First-principles data

C16N8H48BrCl3 (P1, #1) by LDA (remark: doubtful: it includes the strain energy of another functional's geometry) → mixing energy relative to C4N2H12Br and C4N2H12Cl in the P21/c structure 0.345 meV per atom